Q: What does rVV10 give for Ta9As2Te16 (P1) (dopant pair: middle) (remark: doubtful: the cells may differ in a second way, such as a distortion that only some of them made, so their differences needn't come from the stated change)?
A: The interaction energy of the pair (negative for attraction) is 0.229 eV.